Calculated properties

trigonal SnAuAg2 in #156, (0001)-plane biaxial strain: +1.5% | vdW-DF-cx | average DOS within approximately ±0.2 eV of the Fermi level: 0.312 states/eV per atom | ⟨vF⟩: 10.87 10⁵ m/s | strain energy Es: 2.993 meV/atom | average in-plane stress (tensile positive): 1.562 GPa
orthorhombic Mo2Ta3C5 in #71, (100)-plane biaxial strain: -1% | DFT-PBE | average DOS within approximately ±0.2 eV of the Fermi level: 0.461 states/eV per atom | strain energy Es: 4.607 meV/atom | average in-plane stress (tensile positive): -6.638 GPa